V3CrMo [Cmcm]; vdW-DF-cx; calculated VBM–CBM gap 0.00 eV
RuW2C2N [Amm2]; HSE06; calculated VBM–CBM gap 0.00 eV
ZrTiN2O [Fmm2]; HISS; calculated VBM–CBM gap 2.71 eV
intermetallic CoNiCuAl3 [P3m1], (11-20) biaxial strain, ε = -1.6%; HSE06; calculated VBM–CBM gap 0.00 eV
intermetallic YScAl6 [P-6m2]; HISS+SOC; calculated VBM–CBM gap 0.00 eV
Ra2LaBiO6 [R-3]; HSE06; calculated VBM–CBM gap 3.50 eV
rhombohedral LaAlO3, [11-20] axis strained uniaxially by +2%; DD-PBE0; calculated VBM–CBM gap 5.44 eV; vs measured: unstrained LaAlO3 (perovskite, R-3c): band gap = 5.6 eV
CaAgI5Br [P1]; HSE06; calculated VBM–CBM gap 0.00 eV
GeSiC [Imm2], [100] axis strained uniaxially by -3%; HSE06; calculated VBM–CBM gap 0.00 eV
intermetallic WCuIrRh [F222]; HSE06; calculated VBM–CBM gap 0.00 eV
In2Si4O11 [P-1]; HSE06+D3(BJ); calculated VBM–CBM gap 4.12 eV
Y4As3N [Pm-3m]; optB86b-vdW; calculated VBM–CBM gap 0.00 eV